First-principles data

## BaCa6O(PO4)4 (R-3m), (11-20) surface
r2SCAN meta-GGA results
ionization potential: 3.77 eV